Al in the Ge dangling-bond site backed by two Ge and one O, near the interface between GeO2 and Ge(001) (in the germanium, 0.8 Å away from interface 1) was studied in DFT-r2SCAN (remark: one site in one model; the defect moves or rebonds away from this site; not checked against measurements), where its passivation reaction energy (negative if exothermic) exchanging atoms with fcc Al and Ge (Fermi level at mid-gap of Ge) equals -2.66 eV.